Formula	System	Functional	Remark	Result
near-interface C vacancy at nitrided SiO2 on the polar faces of 4H-SiC	1.3 Å into the 4H-SiC from interface 1, the Si face, (0001), of 4H-SiC against nitrided SiO2, at a site bonded to 4 Si	r2SCAN meta-GGA	one site in one model; one charge is only metastable; the same calculation in HSE06 missed its lab check	thermodynamic transition level ε(-1/-2) relative to the 4H-SiC valence band maximum 2.69 eV
a C dangling bond (backed by three Si) with B in place of the C near the interface of Al2O3 on 4H-SiC(0001)	1.1 Å into the 4H-SiC from interface 2, the C face, (000-1), of 4H-SiC against Al2O3	r2SCAN meta-GGA	one site in one model; the same calculation in HSE06 missed its lab check	thermodynamic transition level ε(+1/0) relative to the 4H-SiC valence band maximum 0.06 eV; thermodynamic transition level ε(0/-1) relative to the 4H-SiC valence band maximum 1.40 eV; thermodynamic transition level ε(-1/-2) relative to the 4H-SiC valence band maximum 2.24 eV